Within r2SCAN, calcium yttrium oxide (CaY2O4) (space group Pnma, no. 62) is found to have an E_form of -3.63 eV/atom.